According to DFT-HSE06, YAuAl intermetallic (#62) has a D(E) averaged from about 0.4 eV below to about 0.4 eV above E<sub>F</sub> of 0.385 states/eV per atom.
At the DFT-PBEsol level, MnRhAs (manganese rhodium arsenide) (#186) shows a lowest q = 0 optical phonon frequency ν<sub>opt</sub> (minus sign if imaginary) of 83.35 1/cm.
According to DFT-r2SCAN, the (10-10) face of In<sub>2</sub>AlAs<sub>3</sub> (indium aluminum arsenide) (#164) (13.6 Å slab) has a workfunction of 4.58 eV.
At the TASK level, the (100) face of FrNa<sub>2</sub>SbS<sub>4</sub> (#121) (11.0 Å slab) shows a calculated E<sub>g</sub> of 3.12 eV.
At the DFT-HSE06 level, the (010) face of double perovskite Sr<sub>2</sub>LuNbO<sub>6</sub> (11.6 Å slab) shows an avg. NN distance r<sub>NN</sub> of 2.069 Å, a geometric slab thickness excluding atomic radii of 10.68 Å and a minimum interatomic distance of 1.834 Å.
According to DFT-HSE06, the (001) face of Ti<sub>5</sub>C<sub>4</sub>O (#71) (15.2 Å slab) has a workfunction of 3.48 eV.
According to GAM, the (110) face of V<sub>4</sub>CrMn<sub>3</sub> intermetallic (#123) (10.1 Å slab) has a workfunction of 4.55 eV.
According to r2SCAN+SOC, Si<sub>Ga</sub> in Nb<sub>10</sub>Ga<sub>6</sub>C (niobium gallium carbide) (#162) (1 out of 12) has a D(E) averaged from about 0.4 eV below to about 0.4 eV above E<sub>F</sub> of 0.479 states/eV per atom.